Calculated properties

[r2SCAN+U+rVV10] Bi2NiO5 in Pbam: volume = 13.3 Å³ per atom